{"compound": "clean (110) surface of tungsten in comparison with amorphous SiO2 bearing 4.1 OH per square nanometer", "system": "initial uptake of TaCl5 with no inhibitor, precursor at 10 Pa", "method": "transition-state theory on optB88-vdW//r2SCAN+rVV10 (no better than guessing on published processes)", "remark": "r2SCAN+rVV10 missed its lab check on sticking probabilities; first steps on ideal surfaces, not a film's selectivity; one patch of a glass that a learned potential made; the slab has a lower form; this approach missed its lab check on selectivity; uptake on W(110) may be too high", "log10 of the uptake selectivity for W(110) over SiO2 (ratio of rates) at 250 °C": 0.0, "log10 of the uptake selectivity for W(110) over SiO2 (ratio of rates) at 400 °C": 0.1, "log10 of the uptake selectivity for W(110) over SiO2 (ratio of rates) at 550 °C": 0.2}